Simulation summary

compound & system & method & remark & result \\
\hline
bare amorphous Al$_2$O$_3$ & one impact of a neutral 15 eV Ar atom, θ$_{in}$ = 0°, aimed 0.1 Å from the topmost atom, here O, along a line 0.10 Å from O in the top level and 1.49 Å from Al 0.5 Å below the top level, surface at 0 K, depth below the host's top atom, negative if above & r²SCAN molecular dynamics & the total energy wasn't well conserved; one trajectory, not a mean; a learned potential made the glass & change in potential energy ΔU at t = 97.1 fs 8.94 eV; change in potential energy ΔU at t = 138.9 fs 9.27 eV; change in potential energy ΔU at t = 180.9 fs 7.41 eV; change in potential energy ΔU at t = 222.9 fs 6.88 eV; change in potential energy ΔU at t = 264.9 fs 6.54 eV; change in potential energy ΔU at t = 306.9 fs 6.24 eV \\
bare Si(100)-p(2×2) surface with asymmetric dimers & one impact of a neutral 50 eV Ar atom, 75° off-normal incidence, trajectory 0.90 Å from an outermost Si and 1.96 Å from Si 0.7 Å beneath the top, 0 K substrate, depths referenced to the uppermost host atom, positive downward, negative above it & r²SCAN molecular dynamics & one trajectory, not a mean & change in potential energy ΔU at t = 573.3 fs 2.55 eV \\
amorphous HfO2 with 6.7 OH per nm², then modified (OH replaced by Cl: 6.7 per nm²) & recoil ejection of HfCl from the surface, kick along the outward normal to the group HfCl as a whole with ligands that it shared with its neighbours, which has 3 Hf-O, 3 Hf-Cl and 1 Cl-Hf bonds to the surface and whose Hf lies 3.66 Å below the highest atom, 1.19 nm² cell at 0 K, one trajectory after a recoil of 15.38 eV & r²SCAN molecular dynamics & may be off, as the trajectory didn't conserve energy well; a learned potential made the glass & change in potential energy ΔU at t = 15.21 fs 2.18 eV; change in potential energy ΔU at t = 31.55 fs 5.08 eV; change in potential energy ΔU at t = 48.88 fs 7.12 eV; change in potential energy ΔU at t = 71.79 fs 8.58 eV; change in potential energy ΔU at t = 101.95 fs 9.20 eV; change in potential energy ΔU at t = 137.74 fs 9.04 eV \\
structurally rearranged amorphous Si$_3$N$_4$ surface bearing NH$_2$ and NH groups & one impact of a neutral 50 eV Ar atom, normal incidence, b = 1.32 Å and 1.86 Å to N atoms at 3.1 Å and 2.8 Å below the top respectively, T$_s$ = 0 K, depth counted from the highest atom of the host, positive below & r²SCAN molecular dynamics & one trajectory, not a mean; a learned potential made the glass & change in potential energy ΔU at t = 0.8 fs -0.03 eV; change in potential energy ΔU at t = 5 fs -0.02 eV; change in potential energy ΔU at t = 9.2 fs 0.10 eV; change in potential energy ΔU at t = 13.4 fs 1.03 eV; change in potential energy ΔU at t = 17.6 fs 5.12 eV; change in potential energy ΔU at t = 22.9 fs 17.89 eV \\
bare p(2×2) buckled-dimer (100) surface of germanium modified by adding 0.8 HF per square nanometer & recoil ejection of F from the surface, individual trajectory of fluorine recoiling perpendicularly outward from the very top of the slab, initial kinetic energy 5.239 eV, 1 F–Ge bond to the surface, 0 K, 1.28 nm² cell & r²SCAN molecular dynamics & - & change in potential energy ΔU at t = 7.73 fs 1.26 eV; change in potential energy ΔU at t = 16.61 fs 2.55 eV; change in potential energy ΔU at t = 27.11 fs 3.40 eV; change in potential energy ΔU at t = 40.61 fs 3.84 eV; change in potential energy ΔU at t = 55.61 fs 4.10 eV \\
pristine Cu(111) & one impact of a neutral 50 eV Ar atom, approach at 55° from perpendicular, extrapolated incoming path passing two first-layer Cu atoms at 1.26 and 0.38 Å, target temperature 0 K, depth increasing inward from the highest host atom & r²SCAN molecular dynamics & one trajectory, not a mean & change in potential energy ΔU at t = 26.1 fs 5.29 eV; change in potential energy ΔU at t = 30.7 fs 9.06 eV; change in potential energy ΔU at t = 41.4 fs 13.04 eV; change in potential energy ΔU at t = 56.2 fs 7.10 eV; change in potential energy ΔU at t = 71.5 fs 6.38 eV; change in potential energy ΔU at t = 86.8 fs 8.23 eV \\
clean Mo(110) surface after addition of 4.8 N/nm² & recoil ejection of Mo from the surface, one trajectory following a 10.45 eV push of Mo directly away from the surface along its normal, 10 Mo-Mo and 2 Mo-N bonds holding it, 0.94 Å beneath the uppermost atom, 0.84 nm² cell at 0 K & r²SCAN molecular dynamics & - & change in potential energy ΔU at t = 13.08 fs 1.18 eV; change in potential energy ΔU at t = 23.96 fs 1.95 eV; change in potential energy ΔU at t = 37.92 fs 3.36 eV; change in potential energy ΔU at t = 50.6 fs 4.33 eV; change in potential energy ΔU at t = 67.28 fs 5.31 eV; change in potential energy ΔU at t = 86.92 fs 6.38 eV \\